{"compound": "solution-phase reaction H₂O + Ge(SiH₃)₄ → Ge(OH)(SiH₃)₃ + SiH₄ (solvent: water)", "system": "undissociated molecules at 1 mol/L in pure water, no explicit solvent", "method": "PBE0-D3(BJ)/SMD//B3LYP-D4", "remark": "checked against only a few measurements", "free energy of reaction ΔGr (T = 25 °C) [kJ mol⁻¹]": 32.1}
{"compound": "solution-phase reaction H₂O₂ + Si(OH)₃(CH₂SiH₃) → H₂O + Si(OH)₃(OCH₂SiH₃) (solvent: water)", "system": "undissociated molecules at 1 mol/L in pure water, no explicit solvent", "method": "r²SCAN-D4/SMD//B3LYP-D4", "remark": "checked against only a few measurements", "free energy of reaction ΔGr (T = 25 °C) [kJ mol⁻¹]": -303.5}
{"compound": "solution-phase reaction HF + SiF(OH)(SiH₃)₂ → SiF₂(OH)(SiH₃) + SiH₄ (solvent: water)", "system": "undissociated molecules at 1 mol/L in pure water, no explicit solvent", "method": "LC-ωPBE-D3(BJ)/SMD//B3LYP-D4", "remark": "checked against only a few measurements; the continuum hydrates HF too weakly", "free energy of reaction ΔGr (T = 25 °C) [kJ mol⁻¹]": -146.5}
{"compound": "solution-phase reaction SiF₃(CH₂CH₂SiH₃) + H₂O → SiH₃(CH₂CH₃) + SiF₃(OH) (solvent: water)", "system": "undissociated molecules at 1 mol/L in pure water, no explicit solvent", "method": "ωB97M-V/C-PCM//B3LYP-D4", "remark": "checked against only a few measurements", "free energy of reaction ΔGr (T = 25 °C) [kJ mol⁻¹]": -100.1}
{"compound": "the aqueous reaction H2O + SiH3(GeH3) → GeH3(OH) + SiH4", "system": "undissociated molecules at 1 mol/L in pure water, no explicit solvent", "method": "DLPNO-CCSD(T)/CBS//B3LYP-D4 plus ωB97M-V/SMD solvation", "remark": "checked against only a few measurements", "free energy of reaction ΔGr (T = 25 °C) [kJ mol⁻¹]": -4.5}
{"compound": "solution-phase reaction SiF₄ + NH₃ → HF + SiF₃(NH₂) (solvent: water)", "system": "undissociated molecules at 1 mol/L in pure water, no explicit solvent", "method": "LC-ωPBE-D3(BJ)/SMD//B3LYP-D4", "remark": "checked against only a few measurements; the continuum hydrates HF too weakly", "free energy of reaction ΔGr (T = 25 °C) [kJ mol⁻¹]": 36.7}
{"compound": "solution-phase reaction H₂O + Si(OH)₃(SiH₃) → Si(OH)₄ + SiH₄ (solvent: water)", "system": "undissociated molecules at 1 mol/L in pure water, no explicit solvent", "method": "LC-ωPBE-D3(BJ)/SMD//B3LYP-D4", "remark": "checked against only a few measurements", "free energy of reaction ΔGr (T = 25 °C) [kJ mol⁻¹]": -115.9}
{"compound": "solution-phase reaction H₂O₂ + SiH(GeH₃)(SiH₃)₂ → H₂O + Si(OH)(GeH₃)(SiH₃)₂ (solvent: water)", "system": "undissociated molecules at 1 mol/L in pure water, no explicit solvent", "method": "LC-ωPBE-D3(BJ)/SMD//B3LYP-D4", "remark": "checked against only a few measurements", "free energy of reaction ΔGr (T = 25 °C) [kJ mol⁻¹]": -393.6}
{"compound": "the aqueous reaction HF + Zn(OH)(OGa(OH)2(H2O))(H2O)2 → GaF(OH)2(H2O) + Zn(OH)2(H2O)2", "system": "undissociated molecules at 1 mol/L in pure water, no explicit solvent", "method": "DLPNO-CCSD(T)/CBS//B3LYP-D4 plus ωB97M-V/SMD solvation", "remark": "checked against only a few measurements; the continuum hydrates HF too weakly", "free energy of reaction ΔGr (T = 25 °C) [kJ mol⁻¹]": 21.6}
{"compound": "aqueous reaction Si(OH)3(N(CH3)2) + H3PO4 → CH3(NHCH3) + Si(OH)3(OP(O)(OH)2)", "system": "undissociated molecules at 1 mol/L in pure water, no explicit solvent", "method": "DLPNO-CCSD(T)/CBS//B3LYP-D4 plus ωB97M-V/SMD solvation", "remark": "checked against only a few measurements", "free energy of reaction ΔGr (T = 25 °C) [kJ mol⁻¹]": -56.7}
{"compound": "solution-phase reaction HF + Zr(OH)₃(NH₂) → NH₃ + ZrF(OH)₃ (solvent: water)", "system": "undissociated molecules at 1 mol/L in pure water, no explicit solvent", "method": "ωB97M-V/SMD//B3LYP-D4", "remark": "checked against only a few measurements; the continuum hydrates HF too weakly", "free energy of reaction ΔGr (T = 25 °C) [kJ mol⁻¹]": -121.6, "electronic energy of reaction [kJ mol⁻¹]": -105.6}
{"compound": "the aqueous reaction HF + Ge(OH)3(OGeF(OH)2) → GeF2(OH)2 + Ge(OH)4", "system": "undissociated molecules at 1 mol/L in pure water, no explicit solvent", "method": "r²SCAN-D4/SMD//B3LYP-D4", "remark": "checked against only a few measurements; the continuum hydrates HF too weakly", "free energy of reaction ΔGr (T = 25 °C) [kJ mol⁻¹]": -24.5}